InGaZnO4 quenched into the amorphous state at 270 K ps⁻¹, O atom (bonded to 3 In and 1 Ga; to 2 In and 1 Ga without the defect; 2.85 Å from the defect) at an O vacancy holding two H (charge 0; as two H on metals; the missing O was bonded to 1 In, 1 Ga and 2 Zn; nearest metals Ga at 1.9 Å, Zn at 2.1 Å, Zn at 3.1 Å, In at 3.3 Å and In at 3.4 Å) by r2SCAN (remark: not checked against measurements; a learned potential made the glass; includes a lasting rearrangement of the glass; with the core hole its sign may differ) → initial-state O 1s binding-energy shift (relative to its element's mean in the defect-free film) -0.21 eV, initial-state O 1s binding-energy shift (relative to the same atom without the defect) -0.18 eV